Computed values

Compound	Symmetry	Case	Method	Remark	Result
AlGa3S4Br4	Cm	on the lattice of AlGa3S4I4	r2SCAN+D3(BJ)	doubtful	reciprocal of the direction-averaged inverse hole effective mass 1.634 m_e
cobalt gallium arsenide (Co5GaAs)	P4/mmm	-	PET-OMat-S (machine-learned potential)	-	volume 12 Å^3/atom